| formula | symmetry | theory | mean distance from Te to its 5 nearest neighbours [Å] |
|---|---|---|---|
| Hf2Ta2TeSe | Imma | r2SCAN+D3(BJ) | 2.934 |